Calculated properties

ZrNbSi2As2 (P4mm), neutral interstitial Si (Si_i), 24-atom supercell, referenced to the pure elements by PBEsol -> defect formation energy 2.65 eV
ordered In0.25Al0.75N (P21), neutral In antisite on the Al site (In_Al) (site 1 of 3), 32-atom supercell, referenced to the pure elements by HSE06 -> defect formation energy 3.36 eV
Sc6ZnAl5 (Cmmm), neutral vacancy on the Al sublattice (V_Al) (site 3 of 3), 36-atom supercell, referenced to the pure elements by PBEsol -> defect formation energy 1.84 eV
Sn4S3Se4Te (Pm), neutral S-on-Sn antisite (next to 4 S and 2 Se), 24-atom cell, from the pure elements by rVV10 -> defect formation energy 2.35 eV
BaFeCoP2 (I-4m2), neutral vacancy on the Fe sublattice (V_Fe), 25-atom supercell, referenced to the pure elements by SevenNet-l3i5 (machine-learned potential) -> defect formation energy 1.12 eV
SrSc2O4 (strontium scandate) (Fd-3m), neutral vacancy on the Sr sublattice (V_Sr), 56-atom supercell, referenced to the pure elements by PBEsol -> defect formation energy 9.02 eV
CaCu6Sb4 (P3), neutral vacancy on the Cu sublattice (V_Cu) (10-fold site), 33-atom supercell, referenced to the pure elements by PET-OMat-S (machine-learned potential) -> defect formation energy 0.26 eV
Y3IrPdAgIn3 (P3), neutral interstitial Ir (Ir_i), 27-atom supercell, referenced to the pure elements by HSE06 (remark: doubtful: it includes the strain energy of another functional's geometry) -> defect formation energy 1.42 eV
Tl2ZrSe3 (P21/m), neutral vacancy on the Zr sublattice (V_Zr), 24-atom supercell, referenced to the pure elements by PBEsol -> defect formation energy 6.14 eV
Cd2Hg3ZnSe6 (P3m1), neutral Li interstitial (Li_i), 36-atom supercell, referenced to the pure elements by PBEsol (remark: doubtful) -> defect formation energy -0.75 eV
V15Ru (Pm-3m), neutral vacancy on the vanadium sublattice (v_V) (site 2 of 4), 32-atom host supercell, Ru-rich regime by HSE06 (remark: doubtful: it includes the strain energy of another functional's geometry) -> defect formation energy 2.06 eV
Fe4Pt3Ni9 (Cmmm), neutral Pt vacancy (site 1 of 2), 32-atom cell, from the pure elements by r²SCAN+rVV10 (remark: doubtful: it includes the strain energy of another functional's geometry) -> defect formation energy 2.47 eV